crystal; system; theory; remark; barrier to reaction from the molecule's energetically most favourable state beside the bond [eV]
GeO2 (amorphous); reaction Ge-O + NH3 → Ge-NH2 + H-O of one molecule with one Ge-O bond, at a typical Ge–O–Ge linkage of 113°, breaking bond 1.77 Å, target Ge bonded to 4 O, leaving O to 2 Ge; r2SCAN on r2SCAN+rVV10 geometries; "barely checked against measurements; a learned potential made the glass; other bonds change too; probably about 0.2 eV too low, to judge by coupled cluster on molecules; includes the molecule's move from another atom, where it may react more easily; the attacked bond doesn't fully break"; 2.16